Within PBEsol, with HSE06's band energies, CuAl$_3$P$_2$Te$_2$ in P-4m2 is found to have an abs(S) at n$_h$ = 10¹⁸ cm⁻³ (same model) of 370 uV/K and a hole density-of-states effective mass (HSE06 bands) of 0.54 mₑ.